DFT results

PdNiSb (F-43m) / hybrid DFT (HSE06) / density of states N(E) averaged over approximately E<sub>F</sub> ± 0.2 eV 0.466 states/eV per atom / mean carrier speed at the Fermi energy 9.352 10⁵ m/s
La<sub>2</sub>AgCu, (110)-oriented slab, about 8 Å thick / DFT (PBEsol) / density of states N(E) averaged over approximately E<sub>F</sub> ± 0.2 eV 1.205 states/eV per atom